Simulation summary

Compound; Space group; Method; Result
Y2NiBi4; Pccm; r2SCAN+rVV10; net spin moment 0.00 Bohr magnetons per atom
EuYBiAuO6; P-1; r2SCAN; "shear elastic modulus 38 GPa; E 103 GPa"